Calculated properties

According to r²SCAN ΔSCF on r²SCAN+rVV10 geometries, a surface Hf atom (bonded to 6 O, and to N of the adsorbate; 1.5 Å below the adsorbate-free surface's top heavy atom) beside intact adsorbed SiMe3(NMe2) on hydroxylated (-111) face of monoclinic-phase HfO<sub>2</sub> bearing 2.3 terminal and 2.3 bridging OH groups per square nanometer (coverage 0.76 per nm²) (remark: its lab check passed, but had no case like this; its calibration, in a metal, may not carry over; less sure for a transition metal in a compound) has a Hf 4f7/2 BE (vs. E<sub>vac</sub> of the adsorbate-free surface, one-point calibration to experiment) of 21.54 eV.